Computed values

Q: What does DFT (PBEsol) give for LaRh$_{2}$CoB [P4/mmm]?
A: The density of states N(E) averaged over approximately E$_{F}$ ± 0.4 eV is 0.612 states/eV per atom, the spin polarization near the Fermi level is -49.06 % and the maximum local spin moment is 0.693 μ_B.

Task: estimate the DFT (PBEsol) result for AgFeAsO$_{4}$ [I$\bar{4}$].
Answer: density of states N(E) averaged over approximately E$_{F}$ ± 0.4 eV 0.232 states/eV per atom, spin polarization near the Fermi level -91.99 % and maximum local spin moment 3.365 μ_B

Q: What does PBEsol+D3(BJ) give for the Ge$_{\mathrm{Al}}$ defect (site 2 of 2) in defect chalcopyrite HgAl$_{2}$S$_{4}$ (1 out of 16)?
A: The net spin magnetic moment per cell is 0.999 μ_B and the maximum local spin moment is 0.185 μ_B.

Q: What does rev-vdW-DF2 give for a (101) film of TaAu (about 12 Å thick ({111} on the underlying cubic axes))?
A: The vacuum work function is 4.91 eV.

Task: estimate the hybrid DFT (HSE06) result for the V$_{\mathrm{B}}^{0}$ defect in BaPd$_{4}$B [Pnma] (24 atoms per supercell).
Answer: density of states N(E) averaged over approximately E$_{F}$ ± 0.4 eV 0.215 states/eV per atom

Q: What does hybrid DFT (HSE06) give for BeGeSb$_{2}$ [I$\bar{4}$2d]?
A: The calculated minimum direct band gap is 0.950 eV and the harmonic mean of the directional hole effective masses is 0.153 m₀.

Task: estimate the DFT (r2SCAN) result for the In$_{\mathrm{Bi}}$ defect in La$_{4}$Bi$_{2}$AsN$_{2}$ [C2/m] (1 out of 6).
Answer: ΔE$_{sub}$ 0.59 eV

Q: What does hybrid DFT (HSE06) give for the (100) surface of Sc3SnO [P4/mbm] (12.3 Å film) (remark: doubtful: it includes the strain energy of another functional's geometry)?
A: The surface formation energy is 1.27 J m-2.

Task: estimate the DFT (r2SCAN) result for a (10$\bar{1}$1)-oriented surface of BaBi$_{2}$O$_{6}$ [P$\bar{3}$1m] (t$_{film}$ = 7.4 Å).
Answer: surface formation energy 0.69 J m-2

Task: estimate the HSEsol result for a nanosheet of InSbS [C2/m] (number of layers: 2).
Answer: ionisation energy 5.66 eV

Q: What does hybrid DFT (HSE06) give for Ge substituting for O (site 2 of 5) in β-MgMoO4 [C2/m] (1 in 32) (remark: doubtful: two programs disagree under PBEsol)?
A: The maximum local spin moment is 0.440 μ_B.

Q: What does DFT-LDA give for Cd substituting for Cr (4-fold site) in Cr23C6 [Fm-3m] (1 in 23)?
A: The density of states N(E) averaged over approximately E$_{F}$ ± 0.4 eV is 0.897 states/eV per atom.